First-principles data

La2Pd2Sn (P4/mbm), (100) slab, 3.9 Å film by DFT-HSE06 => work function 2.60 eV
Mg4Sr (I4/m), (100) slab, 10.8 Å film by DFT-PBEsol (remark: doubtful: the cells may differ in a second way, such as a distortion that only some of them made, so their differences needn't come from the stated change) => work function 2.84 eV
MgNi2Ta (P4/mmm), (110) slab, 6.5 Å film by DFT-r2SCAN => work function 4.18 eV
Rh4Pt5, (110) film, about 12 Å thick ({100} on the underlying cubic axes) by DFT (LDA) => work function 5.71 eV
GaYZn2, (10-10) film, about 7 Å thick (on the ordered crystal's own axes) by DFT-PBEsol => work function 3.14 eV
Sc3PdNi2 (P4/mmm), (110) surface, 6.7 Å film by DFT-PBEsol => work function 3.66 eV
Au5Cu4Ge (P4/mmm), (101) surface, 9.2 Å film by vdW-DF => work function 4.28 eV
TiCo2Si, (110) film, about 8 Å thick, with Ni for the outermost Co by DFT-PBEsol => work function 4.35 eV